Simulation summary

Fe2PtPd (P2/m), zinc substituting for platinum (Zn_Pt), on 1 of 8 sublattice sites by HSE06 (remark: doubtful: the cells may be in different spin or electronic states, so their differences needn't come from the stated change) -> N(E) within ~0.4 eV of EF 0.305 states/eV per atom, spin polarization P close to the Fermi level -39.08 %, total spin moment ms of the cell 58.27 Bohr magnetons, largest local magnetic moment (spin contribution) 3.586 Bohr magnetons
Sc2Ti2N3 (P-1), sulfur substituting for nitrogen (S_N) (next to 3 Sc and 3 Ti), on 1 of 15 sublattice sites by HSE06 -> N(E) within ~0.4 eV of EF 0.284 states/eV per atom
Y3O (P6322) by PBEsol -> N(E) within ~0.4 eV of EF 1.122 states/eV per atom
Al10As3P5Sb2 (Pm) by r2SCAN-L -> N(E) within ~0.4 eV of EF 0.263 states/eV per atom
Zr3Se2Te4 (P-3m1), neutral Se vacancy, 36-atom cell by SG4 -> N(E) within ~0.4 eV of EF 0.416 states/eV per atom
IrGaO4 (I41md), neutral native oxygen interstitial (O_i), supercell of 24 atoms by r2SCAN -> N(E) within ~0.4 eV of EF 0.420 states/eV per atom
γ-TiAl (P4/mmm), germanium substituting for aluminum (Ge_Al), on 1 of 16 sublattice sites by r2SCAN -> N(E) within ~0.4 eV of EF 0.783 states/eV per atom
SnSi15 (P3m1), neutral silicon vacancy defect (Vac_Si) (site 11 of 15), supercell of 64 atoms by MS-PBEl -> N(E) within ~0.4 eV of EF 0.085 states/eV per atom